Simulation summary

With PBEsol, we obtain for Ti incorporated on the vanadium sublattice (Ti$_{\mathrm{V}}$) in orthorhombic Ag3 Se4 V1 (Pmn2$_{1}$) (1 in 4) a calculated HOMO-LUMO gap of 0.000 eV.